{"formula": "Ca2KCs2Cl7", "sg": "I4/mmm", "xc": "r²SCAN+rVV10", "volume [Å³ per atom]": 32.5}